{"formula": "W7Ni", "sg": "I4/mmm", "xc": "PBEsol+DMFT", "largest lasting moment of a d shell in the paramagnet [μB]": 0.121, "largest instantaneous moment of a d shell [μB]": 1.070, "mass enhancement of the quasiparticles": 1.101}